Task: estimate the r²SCAN result for Ag_Au in La2Ni4AuSb3 (P-4m2) (site fraction 1/4).
Answer: substitution energy 0.48 eV

Task: estimate the r2SCAN+rVV10 result for neutral V_Al in ScNiAlO4 (Imma) (28-site supercell) (remark: not the ground state).
Answer: total spin magnetic moment of the cell 5 Bohr magnetons and maximum local spin moment 1.232 Bohr magnetons

Q: What does GGA-PBEsol give for Pt_Fe (site 1 of 3) in Fe7Co (I4/mmm) (site fraction 1/28)?
A: The lattice constant a is 3.976 Å, the lattice constant c is 11.30 Å, the doped-site bond distance d_avg, averaged over the 8 nearest neighbours is 2.513 Å and the ΔV/V (per-atom volumes) is 2.103 %.

Q: What does GGA-PBEsol give for a neutral Au-on-Zn antisite in Y2AuZn (Fm-3m) (32-atom cell)?
A: The average DOS within approximately ±0.4 eV of the Fermi level is 0.759 states/eV per atom.

Q: What does HSE12+SOC give for a (010)-oriented SrInClBr2 surface (P2_1/m) (7.1 Å thick)?
A: The conduction band minimum below the vacuum level is 1.86 eV.

Task: estimate the rVV10 result for Hf2TaTe6 (C2/m).
Answer: average DOS within approximately ±0.4 eV of the Fermi level 0.476 states/eV per atom

Task: estimate the HSE result for neutral V_Ta in MgTa2Pd9 (P4/mmm) (24-atom supercell, referenced to the pure elements) (remark: doubtful: it includes the strain energy of another functional's geometry).
Answer: formation enthalpy 3.09 eV

Q: What does LDA give for a 2D slab of diarsenic trioxide (As2O3) (C2) (2-layer-thick film)?
A: The E_vac − E_VBM is 6.07 eV.